Computed values

Task: estimate the DFT-r2SCAN result for TiTaC2 (space group R-3m, #166).
Answer: root-mean-square Fermi velocity 7.53 10⁵ m/s, plasma frequency along a 6.19 eV, plasma frequency along b 6.19 eV and plasma frequency along c 6.46 eV

Q: What does r²SCAN+rVV10 give for CuMg2Se6 (space group Pnnm) (remark: the magnetic order is undecided)?
A: The largest atomic moment is 0.15 μB, the magnetisation is 0.03 T, the size of the spin polarisation at Fermi level is 22 % and the lead of parallel spins over the best other order is 0.0 meV per magnetic atom.

Q: What does DFT-r2SCAN give for Fe2PtSe9 (space group P21, #4)?
A: The bulk modulus is 45 GPa.

Q: What does r²SCAN, for the best-conducting or the mean polarisation give for RbBa3Ca12Nb16O48 (space group Pm, #6)?
A: The energy of the lowest plasmon for the best-conducting or the mean polarisation is 2.07 eV.